Calculated properties

Calculations on SrPtZn2Al (Imm2) with DFT-r2SCAN yield an absolute value of eQV_zz/h at the aluminum nucleus of 6.38 MHz and a highest zero-field quadrupole resonance frequency of the Al nuclei of 1.91 MHz.
With DFT-r2SCAN, we obtain for NaLiMgSe2 (P3m1) an absolute value of eQV_zz/h at the lithium nucleus of 0.137 MHz, a highest zero-field quadrupole resonance frequency of the Li nuclei of 0.069 MHz, a principal EFG component Vzz at the Mg site of -0.58 ×10²¹ V/m², a magnesium electric field gradient (EFG) asymmetry parameter of 0.00, an absolute value of eQV_zz/h at the magnesium nucleus of 2.79 MHz and a highest zero-field quadrupole resonance frequency of the Mg nuclei of 0.836 MHz.
With DFT-r2SCAN, we obtain for Zr2GaC (R-3m) an absolute value of eQV_zz/h at the gallium nucleus of 72.7 MHz, a highest zero-field quadrupole resonance frequency of the Ga nuclei of 36.3 MHz and a principal EFG component Vzz at the C site of 0.00 ×10²¹ V/m².
With DFT-r2SCAN, we obtain for Sc3CoIr2Sn3 (P-62m) an absolute value of eQV_zz/h at the cobalt nucleus of 135 MHz, a highest zero-field quadrupole resonance frequency of the Co nuclei of 28.9 MHz, a principal EFG component Vzz at the Sn site of 13.6 ×10²¹ V/m² and a tin electric field gradient (EFG) asymmetry parameter of 0.33.
With DFT-r2SCAN, we obtain for Ca2Pt4InSn3 (P-4m2) an absolute value of eQV_zz/h at the indium nucleus of 76.5 MHz and a highest zero-field quadrupole resonance frequency of the In nuclei of 12.7 MHz.
Calculations on Y10Al3Bi3 (P-62m) with DFT-r2SCAN yield an absolute value of eQV_zz/h at the bismuth nucleus of 253 MHz and a highest zero-field quadrupole resonance frequency of the Bi nuclei of 42.0 MHz.
With DFT-r2SCAN, we obtain for KZn2(BO3)Br2 (R32) an absolute value of eQV_zz/h at the zinc nucleus of 4.96 MHz, a highest zero-field quadrupole resonance frequency of the Zn nuclei of 1.49 MHz, a principal EFG component Vzz at the B site of 2.56 ×10²¹ V/m², a boron electric field gradient (EFG) asymmetry parameter of 0.00, an absolute value of eQV_zz/h at the boron nucleus of 2.51 MHz and a highest zero-field quadrupole resonance frequency of the B nuclei of 1.25 MHz.
Calculations on Nb2Co2Pt (P4/mbm) with DFT-r2SCAN yield an absolute value of eQV_zz/h at the cobalt nucleus of 79.1 MHz and a highest zero-field quadrupole resonance frequency of the Co nuclei of 16.9 MHz.
Calculations on LuAsSe (Pnma) with DFT-r2SCAN yield an absolute value of eQV_zz/h at the arsenic nucleus of 237 MHz, a highest zero-field quadrupole resonance frequency of the As nuclei of 119 MHz, a principal EFG component Vzz at the Se site of -3.90 ×10²¹ V/m² and a selenium electric field gradient (EFG) asymmetry parameter of 0.25.
With DFT-r2SCAN, we obtain for Ti4MoGa3 (I4/mmm) an absolute value of eQV_zz/h at the molybdenum nucleus of 0.648 MHz and a highest zero-field quadrupole resonance frequency of the Mo nuclei of 0.194 MHz.
With DFT-r2SCAN, we obtain for LuRu4B4 (I41/acd) an absolute value of eQV_zz/h at the ruthenium nucleus of 63.1 MHz, a highest zero-field quadrupole resonance frequency of the Ru nuclei of 17.0 MHz, a principal EFG component Vzz at the B site of 0.45 ×10²¹ V/m², a boron electric field gradient (EFG) asymmetry parameter of 0.88, an absolute value of eQV_zz/h at the boron nucleus of 0.440 MHz and a highest zero-field quadrupole resonance frequency of the B nuclei of 0.247 MHz.
With DFT-r2SCAN, we obtain for Ag3Zn2In2 (P-1) an absolute value of eQV_zz/h at the indium nucleus of 242 MHz and a highest zero-field quadrupole resonance frequency of the In nuclei of 40.0 MHz.
With DFT-r2SCAN, we obtain for Mg2ZnAl (Cm) an absolute value of eQV_zz/h at the aluminum nucleus of 2.36 MHz and a highest zero-field quadrupole resonance frequency of the Al nuclei of 0.694 MHz.
Calculations on barium aluminum silicate (P-3) with DFT-r2SCAN yield an absolute value of eQV_zz/h at the aluminum nucleus of 3.02 MHz, a highest zero-field quadrupole resonance frequency of the Al nuclei of 0.906 MHz, a principal EFG component Vzz at the Si site of -0.95 ×10²¹ V/m² and a silicon electric field gradient (EFG) asymmetry parameter of 0.00.
With DFT-r2SCAN, we obtain for SrNi4SbAs2 (P4/mmm) an absolute value of eQV_zz/h at the nickel nucleus of 5.87 MHz, a highest zero-field quadrupole resonance frequency of the Ni nuclei of 3.28 MHz, a principal EFG component Vzz at the Sb site of 2.39 ×10²¹ V/m², an antimony electric field gradient (EFG) asymmetry parameter of 0.00, an absolute value of eQV_zz/h at the antimony nucleus of 31.4 MHz and a highest zero-field quadrupole resonance frequency of the Sb nuclei of 9.42 MHz.
With r2SCAN+rVV10, we obtain for CuInBr4 (P-42c) an absolute value of eQV_zz/h at the indium nucleus of 4.48 MHz, a highest zero-field quadrupole resonance frequency of the In nuclei of 0.724 MHz, a principal EFG component Vzz at the Br site of 33.0 ×10²¹ V/m², a bromine electric field gradient (EFG) asymmetry parameter of 0.72, an absolute value of eQV_zz/h at the bromine nucleus of 246 MHz and a highest zero-field quadrupole resonance frequency of the Br nuclei of 133 MHz.